{"compound": "YSe on AlN(0001)", "method": "r2SCAN with HSE06 band edges", "remark": "this method failed its lab check", "electron barrier height [eV]": 0.18, "hole barrier height [eV]": 5.43}
{"compound": "MoSSe/PdS2 heterobilayer", "method": "r2SCAN+rVV10 with HSE06 band edges", "remark": "this method failed a lab check: barrier for holes", "valence band offset Ev(PdS2) − Ev(MoSSe) [eV]": -0.613}
{"compound": "film of LaScO3(100) on α-W(110)", "method": "r2SCAN+rVV10", "remark": "carriers leaked into the film; an idealized interface; this method failed its lab check", "inverse interface capacitance 1/Ci (ions frozen) [m²/F]": -2.1, "interface contribution to EOT (frozen ions) [Å]": -0.7}
{"compound": "InP(110) grown on BAs(110)", "method": "r2SCAN+rVV10 with HSE06 band edges", "valence band offset Ev(InP) − Ev(BAs) [eV]": -0.89, "conduction band offset Ec(InP) − Ec(BAs) [eV]": -1.26}
{"compound": "ScRu/c-BN(110)", "method": "r2SCAN with HSE06 band edges", "remark": "this method failed its lab check", "electron barrier height [eV]": 3.31, "hole barrier height [eV]": 2.47}
{"compound": "LaCuOS(102) grown on Cu2GeSe3(010)", "method": "r2SCAN+rVV10 with HSE06 band edges", "valence band offset Ev(LaCuOS) − Ev(Cu2GeSe3) [eV]": -0.10, "conduction band offset Ec(LaCuOS) − Ec(Cu2GeSe3) [eV]": 2.28}
{"compound": "LaInO3(100) covered by Rh(111)", "method": "r2SCAN+rVV10", "equilibrium interface separation deq [Å]": 1.64}
{"compound": "film of MgS(100) on AlP(100)", "method": "r2SCAN+rVV10", "ideal work of separation [J/m²]": 0.67, "shortest nearest-neighbour distance across the interface [Å]": 2.31, "interface dipole potential step ΔV [eV]": -1.42}